First-principles data

According to RPBE//r²SCAN+rVV10, the etch step (*Si)2(*SiH)GeH + H2O2(g) → (*Si)2GeH(OH) + *SiH(OH) (H2O2 breaking the Ge-Si dimer bond; Ge in place of the reacting Si atom) on Si(100)(2×1)-H, one H atop each dimer atom (1.18 nm² slab cell) (remark: not checked against measurements) has an adsorption energy of the reactant in the initial state, negative when bound of 0.10 eV and a ΔE from the separated reactants to the product of -3.71 eV.
At the transition-state theory on optB88-vdW//r²SCAN+rVV10 level, the reaction Hf(OtBu)4 → Hf(OtBu)3* + OtBu* (Hf(OtBu)4 = tetrakis(tert-butoxo)hafnium) on bare (0001) face of ruthenium (10 Pa gas pressure, 1.57 nm² cell) (remark: r2SCAN+rVV10 missed its lab check on sticking probabilities; a lower path may exist; crowded by its periodic images; the saddle may be that of another motion) shows a lg(r_net / s⁻¹) per site, competing pathways excluded, T = 150 °C of 4.0, a lg(r_net / s⁻¹) per site, competing pathways excluded, T = 250 °C of 3.8, a lg(r_net / s⁻¹) per site, competing pathways excluded, T = 350 °C of 3.6 and a lg(r_net / s⁻¹) per site, competing pathways excluded, T = 450 °C of 1.7.
According to PBEsol on r²SCAN+rVV10 geometries, a capacitor at V = 0 (film: wurtzite Zn0.67Mg0.33O (0001), both electrodes: TiN (111) with Ti termination) (t = 8 cation layers, cation-ordered alloy (minority species in zigzag chains), TiN (B1) strained to lattice-match the film, monodomain state) (remark: the same calculation in HSE06 missed its lab check; the electrode is strained by up to 6.1%; an interface reacted; carriers spilled into the film in r2SCAN+rVV10, so barriers and fields reflect a pinned band edge, not the interface) has a φ_Bn at the interface where P points from the electrode into the film of -1.20 eV, an electron SBH at the interface on the head side of the polarization vector of 0.04 eV, a hole barrier Φ_h at the interface with negative bound polarization charge of 2.79 eV and a hole barrier Φ_h at the interface with positive bound polarization charge of 1.55 eV.
According to HSE06 hybrid DFT, a missing Si atom near the interface of SiO2 on the polar faces of 4H-SiC (in 4H-SiC, 3.2 Å from interface 1 on the Si face (0001) facing SiO2, bonded to 4 C) (remark: one site in one model; the defect moves or rebonds away from this site) has an integrated spin density in charge state 0 of 2 μ_B, a R_min(C-C) across the vacancy (charge 0) of 1.57 Å and a maximum Hirshfeld spin moment on a single atom (C), charge state 0 of 0.50 μ_B.